| Crystal | Symmetry | Theory | Result |
|---|---|---|---|
| NaCsPo | P4/nmm | r²SCAN with spin–orbit coupling | spin splitting of the valence band 0.00 meV; valence-band spin-splitting coefficient α 0.00 eV Å; energy separation of the spin-split conduction bands 0.00 meV; linear spin-splitting coefficient of the conduction band 0.00 eV Å |
| Sn3Li2Br8 | C2/m | r²SCAN with spin–orbit coupling | spin splitting of the valence band 0.00 meV; valence-band spin-splitting coefficient α 0.00 eV Å; energy separation of the spin-split conduction bands 0.00 meV; linear spin-splitting coefficient of the conduction band 0.00 eV Å |
| As2S3 | R-3m | r²SCAN with spin–orbit coupling | spin splitting of the valence band 0.00 meV; valence-band spin-splitting coefficient α 0.00 eV Å; conduction-band spin-orbit splitting ΔSO 0.25 eV; energy separation of the spin-split conduction bands 0.00 meV; linear spin-splitting coefficient of the conduction band 0.00 eV Å |
| Pb2TiO(AsO4)2 | P21/c | r²SCAN with spin–orbit coupling | spin splitting of the valence band 0.00 meV; valence-band spin-splitting coefficient α 0.00 eV Å; energy separation of the spin-split conduction bands 0.00 meV; linear spin-splitting coefficient of the conduction band 0.00 eV Å |
| V2Ba2O7 | P-1 | r²SCAN with spin–orbit coupling | spin splitting of the valence band 0.00 meV; valence-band spin-splitting coefficient α 0.00 eV Å; energy separation of the spin-split conduction bands 0.00 meV; linear spin-splitting coefficient of the conduction band 0.00 eV Å |
| YCuW2O8 | P2/c | r²SCAN with spin–orbit coupling | spin splitting of the valence band 0.00 meV; valence-band spin-splitting coefficient α 0.00 eV Å; energy separation of the spin-split conduction bands 0.00 meV; linear spin-splitting coefficient of the conduction band 0.00 eV Å |
| AgNa2AsS4 | I-4 | r²SCAN with spin–orbit coupling | spin splitting of the valence band 0.00 meV; energy separation of the spin-split conduction bands 0.00 meV |
| C4H7K3O12P2 | P-1 | r²SCAN with spin–orbit coupling | spin splitting of the valence band 0.00 meV; valence-band spin-splitting coefficient α 0.00 eV Å; energy separation of the spin-split conduction bands 0.00 meV; linear spin-splitting coefficient of the conduction band 0.00 eV Å |
| Tl2SiSe2S | C2/m | r²SCAN with spin–orbit coupling | spin splitting of the valence band 0.00 meV; valence-band spin-splitting coefficient α 0.00 eV Å; energy separation of the spin-split conduction bands 0.00 meV; linear spin-splitting coefficient of the conduction band 0.00 eV Å |
| Ce2Li3NaSe6 | C2/m | r²SCAN with spin–orbit coupling | spin splitting of the valence band 0.00 meV; valence-band spin-splitting coefficient α 0.00 eV Å; energy separation of the spin-split conduction bands 0.00 meV; linear spin-splitting coefficient of the conduction band 0.00 eV Å |
| NbSr7Si2N9 | P21/m | r²SCAN with spin–orbit coupling | spin splitting of the valence band 0.00 meV; valence-band spin-splitting coefficient α 0.00 eV Å; energy separation of the spin-split conduction bands 0.00 meV; linear spin-splitting coefficient of the conduction band 0.00 eV Å |
| SrB2Se4 | P21/c | r²SCAN with spin–orbit coupling | spin splitting of the valence band 0.00 meV; valence-band spin-splitting coefficient α 0.00 eV Å; energy separation of the spin-split conduction bands 0.00 meV; linear spin-splitting coefficient of the conduction band 0.00 eV Å |